O16 Pb3 Sn9 (C222) by PBE → harmonic mean of the directional hole effective masses 0.862 m_0
Al1 Sb1 (P3m1), neutral aluminum vacancy, biaxially strained by -0.75% in the (0001) plane, cell of 36 atoms by HSEsol (remark: doubtful: the step to a band edge, which was taken from another method's bands, may not hold here) → calculated largest energy gap near the Fermi level 0.996 eV, calculated energy gap between occupied and unoccupied states 0.000 eV [experimental value: undoped Al1 Sb1 (phase not stated): band gap = 1.6 eV (indirect, approximate absorption edge, optical absorption)]
CaMgC2N4 (C2/m), (010) surface, 5.2 Å film by PBEsol → surface energy γ 0.67 J m⁻²
C2 Si1 W1 (P3m1), boron dopant on a silicon site (site 2 of 2), substitution level 1/8 by PBE → substitution energy 1.80 eV
SnHfO4 (I41md), (110) surface, 7.3 Å film by revPBE (remark: doubtful: it includes the strain energy of another functional's geometry) → surface energy γ 1.04 J m⁻²
Pt1 Rb2 S2 (Immm), (100) facet, 5.5 Å thick layer by HSE06 → calculated energy band gap 0.00 eV
KMgSb (P4/nmm), (100) surface, 19.4 Å film by PET-OMat-S (machine-learned potential) → surface energy γ 0.40 J m⁻²
In5GaAl2P8 (Fmm2) by PBEsol → calculated energy band gap 1.22 eV